Calculated properties

At the optB88-vdW//rev-vdW-DF2 level, cyclo[CH2CH2CH2CH2CHCH]* + * → cyclo[CH2CH2CH2CHCHCH]* + H* on Ti5Si3(0001) (Si/Ti-terminated) (remark: the same calculation in rev-vdW-DF2 missed its lab check; the program warned about an electronic state) shows an E_TS − E_IS, with the adsorbed reactant as initial state of 0.61 eV and an energy of the activated complex relative to the reactant in the gas phase of -1.16 eV.
At the rev-vdW-DF2 level, the surface step Si3H8* → SiH3SiH2* + SiH3* on Si-terminated tetragonal WSi2(112) with a preadsorbed CH3 coverage of 4.8 nm⁻² (slab cell with a surface area of 1.24 nm²) (remark: this method missed its lab check on clean surfaces' barriers; the barrier may be too high, as the path starts above the reactants' lowest state; the layer rearranges into a higher form than its reference, and a lower one may exist; DFT didn't follow the whole path) shows an E_TS − E_IS, with the adsorbed reactant as initial state of 1.68 eV, an energy of the activated complex relative to the reactant in the gas phase of 1.31 eV and a change in transition-state energy from the clean surface, with both energies relative to the gas of 1.35 eV.
According to RPBE//rev-vdW-DF2, the reaction Ta(NH2)Cp2* → TaCp2* + NH2* on N-terminated ε-TaN(10-11) has an E_TS − E_IS, with the adsorbed reactant as initial state of 0.89 eV.
According to RPBE//rev-vdW-DF2, the reaction SiHCl3* → SiHCl2* + Cl* on Ni/Si-terminated NiSi(111) precovered with 8.6 CO per nm² (1.16 nm² cell) (remark: the surface itself rearranges; the barrier may be too high, as the path starts above the reactants' lowest state; the layer rearranges into a higher form than its reference, and a lower one may exist; further bonds break past the saddle; the reactant is unbound in this method, so this means little) has an E_TS − E_IS, with the adsorbed reactant as initial state of 3.31 eV.
According to optB88-vdW//rev-vdW-DF2, the elementary step CO2* → CO* + O* on the Al/Cu-terminated η2-CuAl(001) surface, with cell axes ordered b < c < a (remark: the same calculation in rev-vdW-DF2 missed its lab check) has an E_TS − E_IS, with the adsorbed reactant as initial state of 0.81 eV and an energy of the activated complex relative to the reactant in the gas phase of -0.90 eV.
According to rev-vdW-DF2, the reaction Rh(acac)3* → Rh(acac)2* + acac* on Rh(111) predosed with 5.7 CO per nm² (1.57 nm² cell, acac: acetylacetonate) (remark: this method missed its lab check on clean surfaces' barriers; the saddle has no imaginary mode on a rigid slab; DFT didn't follow the whole path) has an E_TS − E_IS, with the adsorbed reactant as initial state of 1.42 eV.
According to r2SCAN+rVV10//rev-vdW-DF2, N2O* → N2* + O* on Ir(111) precovered with 7.8 CO/nm² (slab cell with a surface area of 1.03 nm²) (remark: the same calculation in rev-vdW-DF2 missed its lab check on clean surfaces' barriers; the layer rearranges into a higher form than its reference, and a lower one may exist) has an E_TS − E_IS, with the adsorbed reactant as initial state of 0.04 eV.
According to optB88-vdW//rev-vdW-DF2, the reaction cyclo[C(CH3)(SiH2)CHCHCHCH]* → cyclo[C(CH3)(SiH)CHCHCHCH]* + H* on Si-terminated ZrSi2(021) (axes c < a < b) (remark: the same calculation in rev-vdW-DF2 missed its lab check; the barrier may be too low, as DFT didn't follow the whole path) has an E_TS − E_IS, with the adsorbed reactant as initial state of 0.54 eV.
At the optB88-vdW//rev-vdW-DF2 level, the reaction Ni(CH2CHCH2)(Cp)* → Ni(CH2CCH2)(Cp)* + H* on Si-terminated NiSi2(111) precovered with 5.2 CH3 per nm² (1.15 nm² cell) (remark: the same calculation in rev-vdW-DF2 missed its lab check on clean surfaces' barriers; DFT didn't follow the whole path) shows an E_TS − E_IS, with the adsorbed reactant as initial state of 1.87 eV and an energy of the activated complex relative to the reactant in the gas phase of 0.97 eV.
According to optB88-vdW//rev-vdW-DF2, the reaction iPr-amd* → CH3CH(CH3)NC(CH3)N* + CH3CHCH3* on Al/Cu-terminated θ-CuAl2(101) (iPr-amd: N,N'-diisopropylacetamidinate) (remark: the same calculation in rev-vdW-DF2 missed its lab check) has an E_TS − E_IS, with the adsorbed reactant as initial state of 1.52 eV.
At the r2SCAN+rVV10//rev-vdW-DF2 level, *CH3NC → *CH2NC + *H on the Al/Ru-terminated RuAl(110) facet (remark: the same calculation in rev-vdW-DF2 missed its lab check; the slab's lower magnetic state isn't used) shows an E_TS − E_IS, with the adsorbed reactant as initial state of 0.96 eV.
According to optB88-vdW//rev-vdW-DF2, Cl abstraction from adsorbed SiCl3OC(CH3)(CHC(CH3)(O)) to give adsorbed SiCl2OC(CH3)(CHC(CH3)(O)) and adsorbed Cl on the Sc/Si-terminated ScSi(010) surface (axes c < a < b) (remark: the same calculation in rev-vdW-DF2 missed its lab check; a lower, chelated state may have been missed; it probably has a faster way to split) has an E_TS − E_IS, with the adsorbed reactant as initial state of 0.06 eV.
At the r2SCAN+rVV10//rev-vdW-DF2 level, *SiI3CH3 → *SiI2CH3 + *I on Mo5Si3(110) (Si-terminated) (remark: the same calculation in rev-vdW-DF2 missed its lab check; DFT didn't follow the whole path) shows an E_TS − E_IS, with the adsorbed reactant as initial state of 0.19 eV and an energy of the activated complex relative to the reactant in the gas phase of -0.69 eV.
At the r2SCAN+rVV10//rev-vdW-DF2 level, the splitting of adsorbed Si2Cl6 into adsorbed SiCl2SiCl3 and one chlorine adatom on Si-terminated NbSi2(10-12) with silicon predeposited at an areal density of 13.7 atoms/nm² (slab cell with a surface area of 1.53 nm²) (remark: the same calculation in rev-vdW-DF2 missed its lab check on clean surfaces' barriers; the layer has a lower arrangement that the search missed) shows an E_TS − E_IS, with the adsorbed reactant as initial state of 0.29 eV and an energy of the activated complex relative to the reactant in the gas phase of -0.30 eV.
According to rev-vdW-DF2, the decomposition of surface-bound HCOOH to surface-bound COOH and H on Ru(0001) with 5.9 coadsorbed O atoms per nm² (slab cell with a surface area of 1.02 nm²) (remark: this method missed its lab check on clean surfaces' barriers; the barrier may be too high, as the path starts above the reactants' lowest state) has an E_TS − E_IS, with the adsorbed reactant as initial state of 0.84 eV, an E_TS − E(separately adsorbed products) of 0.90 eV and a change in transition-state energy from the clean surface, with both energies relative to the gas of 0.46 eV.
At the optB88-vdW//rev-vdW-DF2 level, the reaction Ti(N(CH3)2)3(Cp)* → Ti(N(CH3)2)3* + (Cp)* on Si-terminated C54-TiSi2(111) precovered with 13.2 H per nm² (slab cell with a surface area of 1.82 nm²) (remark: the same calculation in rev-vdW-DF2 missed its lab check on clean surfaces' barriers; the surface itself rearranges; the layer rearranges into a lower form than its reference; counts from the reactant's rearranged layer; the top may be too high, as its layer is in a higher form than the reactant's; the search may have missed a lower arrangement of the layer; may include a further rebuilding of the surface) shows an E_TS − E_IS, with the adsorbed reactant as initial state of 1.74 eV.